Simulation summary

1. TlSbPBr [R3m, no. 160], (0001)-plane biaxial strain: -0.8%: DFT-PBEsol atomic volume 27.3 A^3/atom
2. stannite-type CuZn₂InS₄: DFT-PBEsol crystal density 4.539 g/cm^3, average nearest-neighbor distance 2.317 Å, a 5.422 Å, unit-cell edge length c 10.88 Å, mean In-site bond distance (CN = 4) 2.468 Å
3. La3LuO6 [Pm]: DFT-r2SCAN crystal density 7.337 g/cm^3, average nearest-neighbor distance 2.314 Å, a 6.039 Å, unit-cell parameter b 3.901 Å, unit-cell edge length c 6.607 Å, ∠(a, c) of the conventional cell 91.16 °
4. Mg3Cd3Zn2S8 [C2/m]: GLLB-SC (remark: doubtful) me* 0.31 m_0
5. KScTi2O6 [Amm2], on the lattice of KScZr2O6: PW91 harmonic average of the effective mass of holes over crystal directions 1.806 m_0
6. WNb₃ [P4/mmm, no. 123], in the WMo₃ lattice: DFT-PBEsol average nearest-neighbor distance 2.716 Å, mean Nb-site bond distance (CN = 8) 2.716 Å
7. Si₈C₃Ge₅ [Cm, no. 8], (001)-plane biaxial strain: +2.4%: GFN1-xTB (tight binding) atomic volume 19.0 A^3/atom
8. TaNbP₂ [P6̄m2, no. 187]: DFT-r2SCAN (remark: without LO-TO splitting) highest phonon wavenumber at q = 0 (without LO–TO splitting) 398 cm^-1
9. W₄VN₅ [I4/m, no. 87]: SevenNet-l3i5 (machine-learned potential) elastic stiffness coefficient c44 62.00 GPa, Poisson's ratio (Voigt–Reuss–Hill average) 0.420, polycrystalline P-wave velocity 5.036 km/s, transverse acoustic velocity vT in polycrystalline form 1.868 km/s, Debye temperature ΘD from the average sound velocity 292.0 K
10. BaSrTi₂O₆ [Pmm2, no. 25], under uniaxial strain of +2.4% in the [001] direction, other dimensions fixed: DFT-r2SCAN average nearest-neighbor distance 2.067 Å, shortest O–X distance (X in the first shell) 1.864 Å, maximum first-shell O–neighbour separation r_max 2.171 Å
11. InGa₃N₄ [P3m1, no. 156], under uniaxial strain of -3% in the [0001] direction, other dimensions fixed: PBE+D4 strain energy 12.47 meV atom⁻¹, uniaxial stress σ (positive in tension) -10.63 GPa
12. W₄Se₅Te₃ [P3m1, no. 156], in the Pt₄Se₅Te₃ lattice: rev-vdW-DF2 density of electronic states g(E) within roughly 0.4 eV on either side of the Fermi level 1.042 states/eV per atom
13. Ge₃Si₃N₈ [Pm, no. 6], -3% biaxial strain in (001), no Poisson relaxation: PBE+D3(BJ) computed smallest valence-to-conduction band gap at the same k-point 3.538 eV
14. ScBSe₃ [I4̄m2, no. 119], (001)-plane biaxial strain: +3%: DFT-r2SCAN computed bandgap energy 0.00 eV
15. Sr2GaAl2Ge [Pmm2], +0.75% biaxial strain in the (100) plane: DFT-PBEsol maximum first-shell Al–neighbour separation r_max 2.530 Å, lattice strain Δd/d0 of the (100) planes -0.329 %
16. K₃SbTe₄ [R3c, no. 161], ε_[112̄0] = -2.4%, uniaxial: DFT-PBE me* 0.45 m_0